First-principles data

heavily doped InAs (F-43m) with 1.56% substitution of In by Al ([Al] = 2.8×10²⁰ cm⁻³), periodic array of neutral dopants, at the undoped r2SCAN+rVV10 lattice, no spin-orbit coupling / TASK on r2SCAN geometries (remark: not checked against measurements) / doped-to-undoped conduction band velocity ratio at the filling level for one electron per dopant, corrected for supercell band folding 0.99 / spectral weight retained by the unfolded CB at the energy that one electron per dopant would fill it to 99 % / aluminum admixture in the conduction band at the level reached if each dopant gave one electron 0.5 % / replaced-atom character of the undoped conduction band at the energy corresponding to a filling of one electron per dopant 0.9 %
F-43m SiGe with [Be_Si] = 1.5×10²¹ cm⁻³ (6.25% of Si sites), ordered alloy, periodic array of neutral dopants, at the undoped r2SCAN lattice, no spin-orbit coupling / LAK on r2SCAN geometries (remark: not checked against measurements) / carrier group velocity at the Fermi surface divided by that of the pristine host band, corrected for the array's zone folding 0.99 / Bloch character of the unfolded band at the Fermi energy 78 % / fraction of the band's weight on beryllium at the Fermi surface 3.8 % / site-projected band weight at the Fermi surface (replaced atom, before doping) 2.6 %